RPBE run on Ca1 N2 Nb1 in #166, (10-14) slab finished: RPBE molecular adsorption energy of NH3 = -0.38 eV
RPBE run on Ba4 O1 Zn1 in #63, (100) slab finished: RPBE molecular adsorption energy of NH3 = -0.41 eV
RPBE run on V5Ga2C3 in R-3m, (01-12) surface finished: RPBE molecular adsorption energy of NH3 = -0.66 eV
RPBE run on Hf1 N4 Ti3 in #65, (201) slab finished: RPBE molecular adsorption energy of NH3 = -0.58 eV
RPBE run on CrB-type yttrium monosilicide, (010) slab finished: RPBE molecular adsorption energy of NH3 = -0.65 eV
RPBE run on Ni2HfGa in Fm-3m, (110) surface finished: RPBE molecular adsorption energy of NH3 = -0.98 eV